formula; case; functional; remark; intrinsic coercive field from the path's steepest slope (forward) [MV/cm]; intrinsic coercive field from the path's steepest slope (backward) [MV/cm]
Pca2₁ HfO2 with 12.5% In on cation sites, compensated by vacancies on 3.12% of O sites; zero stress, single Hf28In4O62 SQS cell, homogeneous polarization switching with polar and spacer layers interchanged; LDA; "the same calculation in r2SCAN+rVV10 missed its lab check; real films switch at far lower fields"; 11.7; 14.4